MgP2TiS6 [C2], sheet, 2 layers by PBE+D3(BJ) (remark: not the ground state) => mean nearest-neighbour distance 2.158 Å, thickness t measured between outermost atomic centres 9.479 Å, average spacing between neighboring layers 6.293 Å
SnGeO4 [Cmmm], (010) surface, 6.6 Å film by DFT (r2SCAN) (remark: doubtful: it includes the strain energy of another functional's geometry) => surface energy per unit area 1.15 J/m2
cubic Mn3Ga [Fm-3m, cubic], Fe-on-Mn substitution (next to 8 Mn), substituted fraction x = 1/24 by MACE-MPA-0 (machine-learned potential) (remark: not the ground state) => ΔE_sub -0.14 eV
CdZnSSe [R3m, rhombohedral], Te-on-Se substitution, substituted fraction x = 1/7 by DFT-LDA => ΔE_sub 0.52 eV
ZnSiCl6 [R-3, rhombohedral], (10-10) facet, film 5.3 angstroms in thickness by SCAN (remark: doubtful: the cells may differ in a second way, such as a distortion that only some of them made, so their differences needn't come from the stated change) => theoretical direct band gap 3.120 eV
BaMg2PbSb [Pmm2, orthorhombic] by PET-OMat-S (machine-learned potential) => heat of formation -0.50 eV per atom
RbKAs2F12 [P-1], Sb substituting for As, 1 in 4 by DFT (PBEsol) => cell length a 5.033 Å, cell length b 5.036 Å, c 10.09 Å, mean dopant-site bond length (CN = 6) 1.905 Å, change in cell volume per atom 2.162 %
AlIn3SbAs3 [R3m, rhombohedral] by MACE-MPA-0 (machine-learned potential) => V/N 29.5 Å^3/atom
ZrGe2SiO8 [Cmmm, orthorhombic], (100) facet, film 9.3 angstroms in thickness by DFT (PBEsol) => E_vac − E_VBM 6.93 eV
reidite (ZrSiO4) [I41/a], N substituting for O, 6.25% N by DFT (PBEsol) => cell length a 4.749 Å, c 10.49 Å, mean nearest-neighbor distance d_NN of the dopant site 1.731 Å, change in cell volume per atom 0.825 %
ordered GaSe0.75S0.25, two-dimensional (2D) nanosheet by WC => theoretical energy band gap 1.88 eV
OsAl2 [I4/mmm, tetragonal], Cd-on-Al substitution, -1.6% (001) epitaxial strain, dopant fraction 1/32 by DFT (PBEsol) (remark: doubtful) => total magnetization of the cell 0.406 Bohr magnetons, highest spin magnetic moment among all atomic sites 0.010 Bohr magnetons